Simulation summary

crystal & space group & method & remark & net magnetization [μ_B/atom] \\
\hline
A15 Zr3Au & Pm-3n & r²SCAN & - & 0.00 \\
CuAl24B7N32 & #1 & r²SCAN & the magnetic order is undecided & 0.03 \\
YTi7Nb8C16 & #2 & r²SCAN & - & 0.00 \\
Ti2PbC & P63/mmc & r2SCAN+rVV10 & - & 0.00 \\
KAgBiCl5 & C2/c & HSEsol & - & 0.00 \\
Sr8Fe3N8 & #12 & r²SCAN & the magnetic order is undecided & 0.00 \\
HoFe6Ga6 & #71 & r²SCAN & 4f moments left out & 1.01 \\
Pu2B3C2 & Cmmm & r²SCAN & - & 0.00 \\
smirnite (Bi2O2(TeO3)) & - & r²SCAN & - & 0.00 \\
Ca7ScF16 & #225 & PBE0 & the magnetic order is undecided & 0.04 \\
Ti3AlO & #63 & r²SCAN & - & 0.00 \\
ScRu2Sb & #225 & r2SCAN+rVV10 & - & 0.00 \\
ScRh3Sb & #107 & r²SCAN & - & 0.00 \\
Ca16Zr15GeO48 & #2 & r2SCAN0 & - & 0.00 \\
HfCuGe & #62 & GGA-PBEsol & - & 0.00 \\
Pt11AsS24 & #148 & rev-vdW-DF2 & - & 0.00 \\